Simulation summary

Mn2Fe [C2/m], (001) surface, 11.2 Å film / SOGGA (remark: doubtful: it includes the strain energy of another functional's geometry) / surface formation energy: 3.73 J m-2
Nb1 Ta1 Ti3(110) surface [C2/m], t_film = 6.4 Å / SevenNet-l3i5 (machine-learned potential) / surface formation energy: 1.65 J m-2
Cr2 S4 Zr1(001) surface [C2/m], t_film = 16.2 Å / PET-OMat-S (machine-learned potential) / surface formation energy: 0.24 J m-2
ordered Cd0.25Zn0.75S0.75Se0.25(010) surface [Cm], t_film = 5.9 Å / PET-OMat-S (machine-learned potential) / surface formation energy: 0.34 J m-2
Sc4ZrAg5 [P4/mmm], (110) surface, 4.7 Å film / r²SCAN / surface formation energy: 1.28 J m-2
Cs2 F4 H2 Si1(010) surface [C2/m], t_film = 5.9 Å / GGA-PBEsol / surface formation energy: 0.32 J m-2
C1 Fe2 Sn2 Y2(010) surface [C2/m], t_film = 4.1 Å / HSE (remark: doubtful: it includes the strain energy of another functional's geometry) / surface formation energy: 1.52 J m-2
PdNi5 [P-62m], (10-10) surface, 7.5 Å film / LDA (remark: doubtful: it includes the strain energy of another functional's geometry) / surface formation energy: 3.07 J m-2
β′-AgCd(110) surface, t_film = 9.4 Å / LDA / surface formation energy: 0.98 J m-2
Hf2ZrIn3 [Cmmm], (010) surface, 13.1 Å film / MACE-MPA-0 (machine-learned potential) / surface formation energy: 1.30 J m-2
Sr2AuSb [Fm-3m], (110) surface, 13.7 Å film / r²SCAN / surface formation energy: 0.57 J m-2
Au8 Ir1(110) surface [I4/mmm], t_film = 6.1 Å / r²SCAN / surface formation energy: 1.12 J m-2
α-WP2(110) surface, t_film = 8.7 Å / SCAN+rVV10 (remark: doubtful: it includes the strain energy of another functional's geometry) / surface formation energy: 1.64 J m-2
Co1 Cr1 Fe1 Ga1(110) surface [F-43m], t_film = 8.0 Å / GGA-PBEsol (remark: doubtful) / surface formation energy: 2.35 J m-2
Ti3IrCo2 [P-3m1], (10-10) surface, 11.0 Å film / r²SCAN (remark: doubtful) / surface formation energy: 2.60 J m-2
As2 Cr1(100) surface [C2/m], t_film = 11.5 Å / GGA-PBEsol (remark: doubtful) / surface formation energy: 1.13 J m-2
Ga1 Ni2 Sc3(101) surface [P4/mmm], t_film = 12.0 Å / r²SCAN / surface formation energy: 1.73 J m-2
ordered In0.75Al0.25Sb(100) surface [C2/m], t_film = 21.0 Å / SCAN+rVV10 (remark: doubtful: it includes the strain energy of another functional's geometry) / surface formation energy: 0.60 J m-2
Mg2 O4 Si1(010) surface [Fddd], t_film = 11.6 Å / rigid-ion Morse (force field) / surface formation energy: 1.03 J m-2
TaAu5 [C2/m], (100) surface, 17.9 Å film / r²SCAN+SOC (remark: doubtful: it includes the strain energy of another functional's geometry) / surface formation energy: 1.05 J m-2
Al1 La1 Mg1 Pd2(100) surface [P4/nmm], t_film = 8.5 Å / HISS (remark: doubtful: it includes the strain energy of another functional's geometry) / surface formation energy: 1.06 J m-2
Hf2 N4 Nb1 Zr1(11-20) surface [R-3m], t_film = 6.3 Å / MS-B86bl (remark: doubtful: it includes the strain energy of another functional's geometry) / surface formation energy: 2.55 J m-2
PtAu4 [I4/m], (101) surface, 6.9 Å film / PET-MAD-S 1.6 (machine-learned potential) / surface formation energy: 1.30 J m-2
In3 P1 Sb2(010) surface [Cm], t_film = 6.7 Å / WC (remark: doubtful: it includes the strain energy of another functional's geometry) / surface formation energy: 0.54 J m-2
Y2PtIn [P4/mmm], (110) surface, 7.5 Å film / PET-OMat-S (machine-learned potential) / surface formation energy: 0.90 J m-2
As1 Y1 Zr1(100) surface [P4/nmm], t_film = 8.1 Å / HSE (remark: doubtful: it includes the strain energy of another functional's geometry) / surface formation energy: 1.47 J m-2
Br6 Cs1 Ge1 Sc1(11-20) surface [P312], t_film = 7.0 Å / r²SCAN / surface formation energy: 0.08 J m-2
BaMgAu [P4/nmm], (101) surface, 4.0 Å film / r²SCAN / surface formation energy: 0.64 J m-2
Ba2 S3 Sr1(10-10) surface [P-3m1], t_film = 15.2 Å / AM05 / surface formation energy: 0.98 J m-2
Sn4 Ti7(10-11) surface [R-3m], t_film = 14.3 Å / r²SCAN+D3(BJ)-ATM / surface formation energy: 1.94 J m-2
ScSnO2 [R-3m], (11-20) surface, 6.4 Å film / MS1 (remark: doubtful: it includes the strain energy of another functional's geometry) / surface formation energy: 1.13 J m-2
Ir4 Ti4 Zr5(110) surface [I4/m], t_film = 14.9 Å / PET-OMat-S (machine-learned potential) / surface formation energy: 1.90 J m-2